DFT results

[LDA] RhPt5 (P4/mmm), +4.5% equibiaxial strain in (001): computed band-gap energy = 0.00 eV
[HSE06@PBE] CaMgMo2N6 (P1), +2% equibiaxial strain in (010): computed band-gap energy = 1.18 eV
[B1WC] chalcopyrite CuGaS2, -2.4% equibiaxial strain in (110): computed band-gap energy = 2.15 eV; vs expt.: unstrained CuGaS2 (chalcopyrite, I-42d): band gap = 2.4 eV (direct)
[BEEF-vdW] Sc2H2FBr3 (P3m1), sheared by +4.5% between the [11-20] and [0001] axes: computed band-gap energy = 2.93 eV
[HSE06+D3] LiNCO (Cmcm): computed band-gap energy = 6.77 eV
[HSE] GaAl4N5 (I4/m): computed band-gap energy = 4.86 eV
[LAK] BaZrPd2Sb2 (P-3m1): computed band-gap energy = 0.00 eV
[HISS] TiRhPtCu (Pmmm), at 3 GPa: computed band-gap energy = 0.00 eV